First-principles data

B2 TiRu [Pm-3m], Na substituting for Ti, 6.25% Na by rMS-RPBEl → density of states within about 0.4 eV of the Fermi level 0.292 states/eV per atom